First-principles data

Within r2SCAN ΔSCF on r2SCAN+rVV10 geometries, a C atom (in C9H24HfN3; bonded to 3 H and N; one of 3 alike) of the adsorbed product of the step N-H* + Hf(NEtMe)4 → N-Hf(NEtMe)3* + HNEtMe on NH2-terminated α-cristobalite SiO2(101) (4.9 NH2/nm²) (surface coverage 0.61 nm⁻²) (remark: not checked against measurements; one of several forms of this termination; the surface is metastable, as it has a lower form; the product may have lower forms) is found to have a C 1s core-level shift (CLS) vs. C bonded to 3 H and N in gas-phase TEMAH, averaged over 4 such atoms of -1.04 eV, an initial-state part of the C 1s shift relative to C bonded to 3 H and N in gaseous Hf(NEtMe)4, a mean over 4 such atoms of -0.62 eV and a final-state (screening) contribution to the C 1s core-level shift relative to C bonded to 3 H and N in gaseous Hf(NEtMe)4, a mean over 4 such atoms of -0.42 eV.